PBEsol gives randomly placed Hf atoms on W sites in W (space group Im-3m) (12.0 per 100 lattice sites) a minimum interatomic distance r<sub>min</sub> for Hf-Hf pairs of 2.79 angstrom, a shortest Hf–W distance of 2.72 angstrom and a minimum interatomic distance r<sub>min</sub> for W-W pairs of 2.63 angstrom.